Computed values

According to r2SCAN, a free-standing 2.96 nm thick (110) film of IrAl [Pm-3m] (14 atomic layers) has a g(E$_F$), electronic density of states per atom at the Fermi level of 0.210 states/(eV atom).

At the PBEsol + non-self-consistent spin-orbit coupling on rescaled r2SCAN geometries level, a self-supporting film (orientation (111), thickness 0.77 nm) of cubic RhAl (rhodium aluminide) [Pm$\bar{3}$m] (9-atomic-layer slab with two Al-terminated surfaces) shows a g(E$_F$), electronic density of states per atom at the Fermi level of 0.288 states/(eV atom).

According to PBEsol on rescaled r2SCAN geometries, a free-standing 0.39 nm thick (100) film of Ir [Fm-3m] (2 atomic layers) (remark: the relaxation wasn't fully converged; functionals differ widely on its moments) has a g(E$_F$), electronic density of states per atom at the Fermi level of 2.13 states/(eV atom).

According to RPBE on rescaled r2SCAN geometries, a self-supporting film (orientation (010), thickness 0.67 nm) of orthorhombic NiSi (nickel monosilicide) [Pnma] (slab of 4 atomic layers, ordered H adlayer (3.5 atoms/nm²) on the top surface) has a density of states at the Fermi energy per conductor atom of 0.374 states/(eV atom).

At the r2SCAN level, a free-standing 0.75 nm thick (101) film of CuAl2 [I4/mcm] (12 atomic layers, both faces Al-terminated and cut 0.34 Å above the next Cu layer, with 4.3 H atoms/nm² adsorbed in an ordered layer on the top face) shows a density of states at the Fermi energy per conductor atom of 0.361 states/(eV atom).

At the r2SCAN level, a freestanding nanowire (growth direction [111], diameter 1.18 nm) of cubic Mo (molybdenum) [Im$\bar{3}$m] (19 atoms per unit cell) shows a g(E$_F$), electronic density of states per atom at the Fermi level of 0.934 states/(eV atom).

At the r2SCAN on PBEsol geometries level, amorphous W65O35 (melt-quenched) (remark: its elements have begun to separate, so it may depend on the cell's size; not fully relaxed; a learned potential made the glass) shows an electronic DOS N(ε$_F$) per atom of 0.43 states/(eV atom).

According to PBEsol on rescaled r2SCAN geometries, a free-standing 0.86 nm diameter [110] nanowire of NiAl [Pm-3m] (20 atoms per repeat, as Al10Ni10) has a g(E$_F$), electronic density of states per atom at the Fermi level of 0.622 states/(eV atom).

At the LDA on PBEsol geometries level, C atoms randomly occupying interstitial sites in cubic Ta (tantalum) [Im$\bar{3}$m] (concentration of 12.0 per 100 host sites) shows a g(E$_F$), electronic density of states per atom at the Fermi level of 0.92 states/(eV atom).

At the r2SCAN level, a self-supporting film (orientation (111), thickness 1.23 nm) of cubic CoSi$_2$ (cobalt disilicide) [Fm$\bar{3}$m] (slab of 12 atomic layers cleaved to leave Si 0.77 Å above the underlying Co plane on each face) shows a g(E$_F$), electronic density of states per atom at the Fermi level of 0.590 states/(eV atom).

At the PBEsol + non-self-consistent spin-orbit coupling on rescaled r2SCAN geometries level, a free-standing 1.75 nm thick (0001) film of MoP [P-6m2] (11 atomic layers, both faces Mo-terminated, with 5.5 O atoms/nm² adsorbed in an ordered layer on the top face) shows a density of states at the Fermi energy per conductor atom of 0.472 states/(eV atom).

At the r2SCAN on PBEsol geometries level, site-exchange disorder in cubic RuAl (ruthenium aluminide) [Pm$\bar{3}$m] (degree of long-range order η = 0.75, 1 for perfect order, 0 for a random alloy) (remark: run without spin, though such a defect may be magnetic) shows a g(E$_F$), electronic density of states per atom at the Fermi level of 0.55 states/(eV atom) and an energy per atom relative to the perfect crystal of 0.134 eV atom⁻¹.

According to r2SCAN on PBEsol geometries, randomly placed Nb atoms on Al sites in Al3Nb [I4/mmm] (D022 structure, 12.0 per 100 lattice sites, or 16% of the Al sites) has a g(E$_F$), electronic density of states per atom at the Fermi level of 0.37 states/(eV atom).

At the PBEsol level, Cl randomly substituted for C in hexagonal WC (tungsten carbide) [P$\bar{6}$m2] (5.9 defects per 100 lattice sites, i.e. 12% of the C sublattice) shows a g(E$_F$), electronic density of states per atom at the Fermi level of 0.26 states/(eV atom).

According to r2SCAN on PBEsol geometries, O atoms randomly occupying interstitial sites in orthorhombic IrSi (iridium monosilicide) [Pnma] (concentration of 12.0 per 100 host sites) (remark: a cell changed shape, which a film might not allow) has a g(E$_F$), electronic density of states per atom at the Fermi level of 0.24 states/(eV atom).

At the LDA on PBEsol geometries level, P randomly substituted for Si in tetragonal MoSi$_2$ (molybdenum disilicide) [I4/mmm] (5.8 defects per 100 lattice sites, i.e. 9% of the Si sublattice) shows a g(E$_F$), electronic density of states per atom at the Fermi level of 0.18 states/(eV atom).

At the LDA on PBEsol geometries level, Al randomly substituted for Hf in cubic HfN (hafnium nitride) [Fm$\bar{3}$m] (2.9 defects per 100 lattice sites, i.e. 6% of the Hf sublattice) shows a g(E$_F$), electronic density of states per atom at the Fermi level of 0.30 states/(eV atom).

At the LDA on PBEsol geometries level, randomly distributed Cu vacancies in monoclinic intermetallic CuAl [C2/m] (12.0 defects per 100 lattice sites, i.e. 24% of the Cu sublattice) shows a g(E$_F$), electronic density of states per atom at the Fermi level of 0.27 states/(eV atom).

At the PBEsol level, site-exchange disorder in orthorhombic ZrSi$_2$ (zirconium disilicide) [Cmcm] (degree of long-range order η = 0.89, 1 for perfect order, 0 for a random alloy) shows a g(E$_F$), electronic density of states per atom at the Fermi level of 0.28 states/(eV atom) and an energy per atom relative to the perfect crystal of 0.131 eV atom⁻¹.

According to r2SCAN on PBEsol geometries, randomly distributed Ti vacancies in tetragonal Al$_3$Ti (titanium trialuminide) [I4/mmm] (D0₂₂ structure, 6.2 defects per 100 lattice sites, i.e. 25% of the Ti sublattice) has a g(E$_F$), electronic density of states per atom at the Fermi level of 0.42 states/(eV atom).

At the PBEsol level, C randomly substituted for N in hexagonal TaN (tantalum nitride) [P$\bar{6}$m2] (2.9 defects per 100 lattice sites, i.e. 6% of the N sublattice) shows a g(E$_F$), electronic density of states per atom at the Fermi level of 0.19 states/(eV atom).

At the RPBE on rescaled r2SCAN geometries level, a free-standing 0.78 nm diameter [001] nanowire of TiAl [P4/mmm] (indices of the four-atom cell, 12 atoms per repeat, as Al6Ti6) shows a g(E$_F$), electronic density of states per atom at the Fermi level of 0.597 states/(eV atom).

At the PBEsol level, site-exchange disorder in trigonal intermetallic Pd$_2$Al$_3$ [P$\bar{3}$m1] (degree of long-range order η = 0.00, 1 for perfect order, 0 for a random alloy) (remark: the lattice partly rebuilt itself on relaxing; a cell changed shape, which a film might not allow; not fully relaxed) shows a g(E$_F$), electronic density of states per atom at the Fermi level of 0.29 states/(eV atom) and an energy per atom relative to the perfect crystal of 0.224 eV atom⁻¹.

According to LDA on PBEsol geometries, randomly distributed Re vacancies in orthorhombic intermetallic Al$_6$Re [Cmcm] (6.1 defects per 100 lattice sites, i.e. 43% of the Re sublattice) (remark: the perfect host distorts too) has a g(E$_F$), electronic density of states per atom at the Fermi level of 0.37 states/(eV atom).

At the r2SCAN level, a self-supporting film (orientation (110), thickness 0.72 nm) of cubic Al$_3$Sc (scandium trialuminide) [Pm$\bar{3}$m] (5 atomic layers, Al-terminated on both sides, ordered O adlayer of 4.2 atoms/nm² on the top surface) shows a density of states at the Fermi energy per conductor atom of 0.298 states/(eV atom).

According to RPBE on rescaled PBEsol geometries, a free-standing 0.58 nm diameter [0001] nanowire of Co [P63/mmc] (10 atoms per repeat) (remark: a lower magnetic state may have been missed) has a g(E$_F$), electronic density of states per atom at the Fermi level of 1.40 states/(eV atom).

At the RPBE on rescaled r2SCAN geometries level, a free-standing 0.71 nm thick (111) film of Ag [Fm-3m] (3 atomic layers) shows a g(E$_F$), electronic density of states per atom at the Fermi level of 0.306 states/(eV atom).

According to r2SCAN, a self-supporting film (orientation (001), thickness 1.14 nm) of tetragonal TaP (tantalum phosphide) [I4$_1$md] (asymmetric slab of 8 atomic layers, Ta-terminated top surface) (remark: magnetic here, unlike the bulk, perhaps spuriously; functionals differ widely on its moments) has a g(E$_F$), electronic density of states per atom at the Fermi level of 0.373 states/(eV atom).

At the PBEsol + non-self-consistent spin-orbit coupling on rescaled r2SCAN geometries level, a self-supporting film (orientation (101), thickness 0.75 nm) of tetragonal Mo$_2$N (dimolybdenum nitride) [I4$_1$/amd] (12 atomic layers, Mo termination on both faces, as-cut d$_{12}$ = 0.94 Å to the mixed Mo/N subsurface layer) shows a g(E$_F$), electronic density of states per atom at the Fermi level of 0.690 states/(eV atom).

According to r2SCAN, a free-standing 0.73 nm diameter [0001] nanowire of Os [P63/mmc] (13 atoms per repeat) (remark: magnetic here, unlike the bulk, perhaps spuriously; functionals differ widely on its moments; a lower magnetic state may have been missed) has a g(E$_F$), electronic density of states per atom at the Fermi level of 0.641 states/(eV atom).

According to PBEsol, B atoms randomly occupying interstitial sites in cubic W (tungsten) [Im$\bar{3}$m] (concentration of 12.0 per 100 host sites) has a g(E$_F$), electronic density of states per atom at the Fermi level of 0.51 states/(eV atom).

According to PBEsol on rescaled r2SCAN geometries, a self-supporting film (orientation (0001), thickness 1.71 nm) of hexagonal Ru (ruthenium) [P6$_3$/mmc] (slab of 8 atomic layers, ordered O adlayer (7.9 atoms/nm²) on the top surface) has a density of states at the Fermi energy per conductor atom of 0.902 states/(eV atom).